- Li2MgZnN2 (R3m): DFT-PBEsol elastic stiffness c13 63.99 GPa, elastic stiffness c33 203.0 GPa, elastic stiffness c44 103.5 GPa, Poisson's ratio (Voigt–Reuss–Hill average) 0.192, longitudinal wave speed cL in a polycrystal 7.843 km/s, aggregate shear-wave velocity VS 4.845 km/s
- HgZn4Te5 (Imm2), (100) face, d_slab = 8.7 Å: DFT-HSE06 ionisation energy 5.7 eV